First-principles data

Formula & System & Theory & Remark & Harmonic wavenumber of the band's lowest mode [cm-1] & Harmonic wavenumber of the band's highest mode [cm-1] \\
\hline
a-SiO$_2$ terminated by OH at an areal density of 4.1 nm⁻² & band of the rock of CH3 bonded to O (4 modes per cell) at the reacting site after the step O-H* + SiPh(OMe)3 → O-SiPh(OMe)2* + MeOH, 1.5 nm² cell & r2SCAN+rVV10 & such values missed their lab check in r2SCAN+rVV10; one small patch, and a learned potential made the glass; the product may have lower forms & 1174 & 1206 \\
(0001)-oriented α-Al$_2$O$_3$ with a hydroxylated surface (15.3 bridging OH sites/nm²) & band of the rock of CH3 bonded to N (the 3rd highest in wavenumber of 3 such; 2 modes per cell) at the reacting site after the step O-H* + SiMe2(NMe2)2 → O-SiMe2(NMe2)* + HNMe2, 1.4 nm² cell & r2SCAN+rVV10 & such values missed their lab check in r2SCAN+rVV10; the product may have lower forms & 1085 & 1113 \\
Ge(100)-(2×1), with one H on each dimer atom & band of the antisymmetric deformation of CH3 bonded to N (mixed with the antisymmetric deformation of CH3 bonded to C; scissor of CH2 bonded to C and N; the higher in wavenumber of 2 such; 4 modes per cell) at the reacting site after the step Ge-H* + Hf(NEtMe)4 → Ge-Hf(NEtMe)3* + HNEtMe, 1.3 nm² cell & r2SCAN+rVV10 & the product may have lower forms & 1493 & 1506 \\
Si(001)-(2×1) surface terminated with hydrogen except at the reaction site & band of the bend of GeH bonded to three Si (2 modes per cell) at the reacting site after the step Cl* + H* → HCl(g) (with one atom from each of two neighbouring top atoms that aren't dimerised (SiH-Cl and GeH-H); each site atom also has an outer H), 2.4 nm² cell & r2SCAN+rVV10 & the product may have lower forms & 561 & 570 \\
β-Si$_3$N$_4$(0001) (NH$_2$: 6.0 nm⁻², NH: 6.0 nm⁻²) & band of the scissor of NH2 bonded to Hf and Si (3 modes per cell) at the reacting site before the step N-HfCl3* + NH3 → N-HfCl2(NH2)* + HCl (earlier: HfCl4 binds at N-H and loses Cl as HCl), 1.5 nm² cell & r2SCAN+rVV10 & such values missed their lab check in r2SCAN+rVV10 & 1549 & 1571 \\